1. Mn₃CrHf₂ (space group R-3m), +1.5% uniaxial strain along [1-100], other dimensions held: MACE-MPA-0 (machine-learned potential) lowest zone-center optical phonon frequency (negative if imaginary) 125.7 cm^-1
2. PbSn5Se6 (space group C2/m), +1.2% shear strain between [001] and [010]: HSE ΔE vs. the undeformed cell 0.420 meV per atom, shear stress τ 0.402 GPa
3. AuLiCl₂ (space group I-42d): r2SCAN+D3(BJ) lowest zone-center optical phonon frequency (negative if imaginary) -78.61 cm^-1, mean high-frequency relative permittivity 3.606, long-wavelength refractive index n∞ averaged over polarisation directions 1.899
4. H4SnNCl3 (space group R3), at 1.5 GPa: HSE06+D3 theoretical minimum direct band gap 2.252 eV
5. Hf3Si2 (space group P4/mbm), +0.5% biaxial strain in the (001) plane: HSE12s+SOC density of electronic states g(E) within roughly 0.2 eV on either side of the Fermi level 0.531 states/eV per atom
6. kesterite CZTSe (space group I-4), at 3 GPa: r²SCAN volumetric strain -4.113 %
7. Mg2ZnAl (space group P63/mmc): GGA-PBEsol heat of formation 0.04 eV/atom
8. AuNbTa₂ (space group P4/mmm): r²SCAN heat of formation -0.06 eV/atom
9. YK₂O₆I (space group Fm-3m), +3% biaxial strain in the (001) plane, other dimensions held: DD-PBE0 theoretical band gap 5.14 eV
10. HgMgTe₂ (space group P-4m2), +1% biaxial strain in the (001) plane, other dimensions held: r²SCAN lowest zone-center optical phonon frequency (negative if imaginary) 33.00 cm^-1
11. Al₄Cu₂CoIr (space group Cmm2): WC density of electronic states g(E) within roughly 0.2 eV on either side of the Fermi level 0.095 states/eV per atom
12. Ga₄TeSeS₂ (space group Cm), +2% biaxial strain in the (100) plane, other dimensions held: vdW-DF-C09 ΔE vs. the undeformed cell 6.634 meV per atom, average in-plane stress (tensile positive) 2.043 GPa
13. Al₃GaSb₂As₂ (space group Pmm2): WC reciprocal of the direction-averaged inverse hole effective mass 0.157 m₀, highest zone-center phonon frequency of the computed cell 348.1 cm^-1, alloy formation enthalpy from the Pmm2 parent compounds GaAl₃As₄ and GaAl₃Sb₄ 30.74 meV per atom
14. ZnMgLi₂As₂ (space group P-4m2): HSE elastic stiffness constant C13 28.29 GPa, elastic stiffness constant C33 106.8 GPa, elastic stiffness constant C44 43.94 GPa, Poisson's ratio νH in the Hill approximation 0.193, polycrystalline longitudinal elastic wave velocity vl 5.391 km s⁻¹, transverse elastic wave velocity in the polycrystal 3.326 km s⁻¹
15. Ga2BP3 (space group P3m1), -2.4% uniaxial strain along [0001]: B3LYP theoretical band gap 2.05 eV
16. SnZrHfS₆ (space group Cm), +2% biaxial strain in the (001) plane, other dimensions held: PET-MAD-S 1.6+D3(BJ) (machine-learned potential) lowest zone-center optical phonon frequency (negative if imaginary) 48.81 cm^-1
17. ZnHgCd₂Te₄ (space group Cm): r2SCAN+D4 (remark: doubtful: it includes the strain energy of another functional's geometry) heat of formation -0.44 eV/atom
18. Pd₄Nb (space group I4/m): GGA-PBEsol lowest zone-center optical phonon frequency (negative if imaginary) 137.7 cm^-1
19. Sn₃Pt₄Ti₄Si (space group Amm2): rev-vdW-DF2 theoretical minimum direct band gap 0.823 eV
20. V₂NbTaC₂ (space group P3m1): MACE-MPA-0 (machine-learned potential) modulus of rigidity (Hill average) 75.61 GPa, Young's modulus (Voigt–Reuss–Hill average) 205.1 GPa, elastic stiffness constant C11 391.1 GPa, elastic stiffness constant C12 145.8 GPa, elastic stiffness constant C13 164.7 GPa, elastic stiffness constant C33 409.7 GPa
21. HfAuCd2 (space group F-43m): LDA (VWN) density of electronic states g(E) within roughly 0.2 eV on either side of the Fermi level 0.391 states/eV per atom, mean Fermi speed 6.365 10⁵ m/s
22. MnVF₆ (space group R-3): PET-OMat-S (machine-learned potential) (remark: not the ground state) B0 12 GPa
23. YAcRb₂Te₄ (space group P2/m): r²SCAN lowest zone-center optical phonon frequency (negative if imaginary) 43.91 cm^-1, mean high-frequency relative permittivity 5.357, long-wavelength refractive index n∞ averaged over polarisation directions 2.314
24. ZnPdPtZr (space group Imm2), on the lattice of ZrPtNiZn: HSEsol (remark: without LO-TO splitting) maximum zone-center phonon frequency (no LO-TO splitting) 223 cm^-1